Calculated properties

[DFT (r2SCAN)] ordered Mg0.5Hg0.5Te (Pmn21, orthorhombic), uniaxially strained by +0.75% along [010]: effective mass of electrons = 0.11 m₀
[r2SCAN+D3(BJ)] C10H8Br2Cl2N2Pd (P-1, triclinic), under 0.5 GPa (remark: doubtful): effective mass of electrons = 7.19 m₀
[PBEsol+D3] sulphur dioxide (Aea2, orthorhombic), under 2 GPa: effective mass of electrons = 1.48 m₀
[r2SCAN+rVV10] C6H10S2 (P21/c, monoclinic), under biaxial strain of -1.5% in the (001) plane (remark: doubtful): effective mass of electrons = 0.76 m₀